Simulation summary

[HSE06 hybrid DFT] MoCr(110) surface (Pm-3m, #221), 6.3 Å film: theoretical band gap = 0.00 eV
[optB88-vdW] powellite (CaMoO4), Zn_Mo center, 1 in 4 (remark: doubtful: it includes the strain energy of another functional's geometry): substitution energy E_sub = 10.40 eV